Computed values

## wurtzite aluminum nitride (P63mc, No. 186), V_Al–Si_Al, charge +1, spin 3/2, about C1 symmetry, nucleus: Al with 4 N at 1.87 to 1.89 Å, 1.87 Å from the atom with the most spin
r2SCAN on HSE06 geometries results
remark: the ground state is unsure; the isotropic part lacks core polarization
isotropic hyperfine parameter a for ²⁷Al: -9.89 MHz
²⁷Al dipolar hyperfine coupling b (A_∥ = a_iso + 2b): 0.31 MHz

## theta-aluminum oxide, V_O–N_O, charge 0, spin 1/2, on the O site with 3 Al at a mean 1.83 Å and the O site with 4 Al at a mean 1.93 Å, about Cs symmetry, nucleus: Al with 3 O at 1.75 to 1.78 Å, with the most spin
PBEsol on HSE06 geometries results
remark: this charge is never the stable one; the isotropic part lacks core polarization
isotropic hyperfine parameter a for ²⁷Al: 581 MHz
²⁷Al dipolar hyperfine coupling b (A_∥ = a_iso + 2b): 30.5 MHz